r²SCAN and r²SCAN+rVV10 gives C6H12Li2O12S2 [P-1, no. 2] an ion-clamped dielectric constant of 2.68, an ionic permittivity of 2.27, a refractive index of 1.64, a Δn of 0.241, a R (below Eg) of 0.058 and an αe of 25.7 Å³ per formula unit.

DFT-HSE06 gives O6PdPtTe [P-31c, no. 163] an ion-clamped dielectric constant of 5.74, a refractive index of 2.40, a Δn of 0.260, a R (below Eg) of 0.169 and an αe of 15.7 Å³ per formula unit.

r²SCAN+U and HSE06 predicts that BiMnO3 [Pnma] has an ion-clamped dielectric constant of 7.07, an ionic permittivity of 66.1, a refractive index of 2.66, a Δn of 0.141, a R (below Eg) of 0.206 and an αe of 9.67 Å³ per formula unit.

DFT-HSE06 predicts that Na2Ir(OH)6 [P-1] has an ion-clamped dielectric constant of 2.92, a refractive index of 1.71, a Δn of 0.104, a R (below Eg) of 0.069 and an αe of 12.4 Å³ per formula unit.

DFT-HSE06 gives OS3Zn4 [P-43m, no. 215] an ion-clamped dielectric constant of 4.98, a refractive index of 2.23, a Δn of 0.000, a R (below Eg) of 0.145 and an αe of 18.9 Å³ per formula unit.

DFT-r2SCAN gives Na2PbP2O7 [P-1] an ion-clamped dielectric constant of 2.91, an ionic permittivity of 8.13, a refractive index of 1.71, a Δn of 0.069, a R (below Eg) of 0.068 and an αe of 14.7 Å³ per formula unit.

DFT-HSE06 gives CuO3Y [Pnma, no. 62] an ion-clamped dielectric constant of 6.20, a refractive index of 2.49, a Δn of 0.400, a R (below Eg) of 0.182 and an αe of 8.52 Å³ per formula unit.

DFT-r2SCAN gives BaO10Pr2Ti3 [Cmcm, no. 63] an ion-clamped dielectric constant of 4.96, a refractive index of 2.23, a Δn of 0.107, a R (below Eg) of 0.145, an αe of 28.7 Å³ per formula unit and an ωLO,max of 879 cm-1.

r²SCAN+U+rVV10 and HSE06 gives C3H9F6N3O2V2 [P2221, no. 17] (remark: has imaginary modes) an ion-clamped dielectric constant of 2.36, a refractive index of 1.54, a Δn of 0.067, a R (below Eg) of 0.045, an αe of 18.3 Å³ per formula unit and an ωLO,max of 3393 cm-1.

DFT-r2SCAN gives C2HfN4 [Pbcn, no. 60] an ion-clamped dielectric constant of 4.11, an ionic permittivity of 7.57, a refractive index of 2.03, a Δn of 0.590, a R (below Eg) of 0.115 and an αe of 13.7 Å³ per formula unit.

DFT-r2SCAN gives Al4O7Zn [C2/c, no. 15] an ion-clamped dielectric constant of 2.82, an ionic permittivity of 14.3, a refractive index of 1.68, a Δn of 0.037, a R (below Eg) of 0.064 and an αe of 12.3 Å³ per formula unit.

DFT-HSE06 gives AlGaSe3TeZn [P1, no. 1] an ion-clamped dielectric constant of 6.49, a refractive index of 2.55, a Δn of 0.045, a R (below Eg) of 0.190 and an αe of 27.5 Å³ per formula unit.